According to HSE06 with spin-orbit coupling where it matters, over all directions, orthorhombic TeO₃ (space group Cmcm) (carriers: electrons) has an effective mass of electrons of 0.57 m0.